Computed values

HF2⁻-mediated V–O bond scission in the V2O5 model cluster VO(OH)2-OVO(OH)2 in water, 3 extra explicit H2O, [etchant] = 1 M, incoming ligand coordinates to the metal first by LC-ωPBE-D3(BJ)/SMD//B3LYP-D4 (remark: this method missed its lab check; includes the metal's uptake of water; the metal may hold too few waters; forms with a further bridge, which can be much lower, were left out) -> G_rel of the V–F bond-forming, H-transfer transition state TS1 (25 °C, zero at separated reactants) 35.9 kJ mol⁻¹, free-energy difference at 25 °C (first intermediate, with the bond intact and a non-water entering group attached to the metal, minus separated reactants) -8.5 kJ mol⁻¹, Gibbs free energy of the second intermediate (bond intact, new non-water ligand on the metal) relative to the separated reactants at 25 °C -1.9 kJ mol⁻¹, Gibbs free energy of the third intermediate (bond intact, new non-water ligand on the metal) relative to the separated reactants at 25 °C 11.9 kJ mol⁻¹
Si–Si bond cleavage in the silicon cluster model SiH2(OH)-SiH3 by HF2⁻ in the presence of NH4⁺ in aqueous solution, 3 more waters included explicitly, 1 mol dm⁻³ etchant with its components already associated, proceeds associatively by LC-ωPBE-D3(BJ)/SMD//B3LYP-D4 (remark: this method missed its lab check; no saddle was found, so a constrained structure stands in for it) -> relative Gibbs free energy of TS1 (Si-F bond forming and 2 H transfers, 25 °C, separated reactants set to zero) 70.0 kJ mol⁻¹
the aqueous oxidation of the Si-Si bond of Si(SiH3)(OH)2-SiH3 (a cluster model of silicon) by H2O2, 2 further explicit waters, etchant at 1 mol/L, multistep oxidation by DLPNO-CCSD(T)/CBS//B3LYP-D4 plus ωB97M-V/SMD solvation (remark: this method missed its lab check; in ωB97M-V/SMD it lies below a neighboring minimum, so is no barrier from that side) -> relative Gibbs free energy of TS1 (Si-O bond forming and 2 H transfers, 25 °C, separated reactants set to zero) 88.7 kJ mol⁻¹, relative free energy of the second transition structure (H transfer) at 25 °C, with the sum of the isolated reactants set to zero 84.2 kJ mol⁻¹
aqueous Si-O scission with F⁻ as the etching species (SiF3-OSiH3 cluster for SiO2), 1 M etchant, 2 more waters treated explicitly, associative channel by LC-ωPBE-D3(BJ)/SMD//B3LYP-D4 (remark: this method missed its lab check; no saddle was found, so a constrained structure stands in for it) -> G(TS1) − G(separated reactants) for Si–F formation at 25 °C 29.5 kJ mol⁻¹